DFT results

Ca₄GeN₄ (space group No. 14) by r2SCAN => volume per atom 15.4 A^3/atom
Ag₁₆Ga₈B₈OS₃₁ (space group No. 1) by r²SCANh => theoretical E_gap 2.63 eV
Zn₂SnSiN₄ (space group No. 7) by r²SCAN+rVV10 => shear modulus G 92 GPa, modulus of elasticity in tension 236 GPa
KNO₂ (space group No. 14) by HSE06 => theoretical smallest direct band-gap energy E_g,dir 4.56 eV
Cu2HgGeTe3S (space group Cm) by r²SCAN+rVV10 => crystallographic density D_x 6.55 g/cm^3, signed distance to the hull of all other phases (positive above) 36 meV per atom, E_coh per atom 3.12 eV atom⁻¹
LiSr₂NH₂ (space group No. 62) by r2SCAN => bulk modulus 35 GPa
Ca₃Au₂Bi₂ (space group No. 65) by HSE06 with spin-orbit coupling => SOC-induced band gap narrowing (HSE06) 0.00 eV
Ca₁₆PN₈F₇ (space group No. 2) by HSE06 => crystallographic density D_x 2.94 g/cm^3, signed distance to the hull of all other phases (positive above) 122 meV per atom
Hf2Zn3 (space group Cmcm) by r2SCAN => shear modulus G 76 GPa, modulus of elasticity in tension 189 GPa
Ga₃AlN₄ (space group No. 6) by r2SCAN => net spin moment 0.00 μB per atom
AgCdInS₃ (space group No. 8) by HSE06+D3 => E_f -0.58 eV atom⁻¹
AgOF (space group No. 71) by r²SCAN+rVV10 => highest magnetic moment on any atom 0.47 μ_B, saturation magnetisation μ_0M_s 0.00 T, energy of the lowest non-ferromagnetic order relative to the ferromagnetic state -24 meV per magnetic atom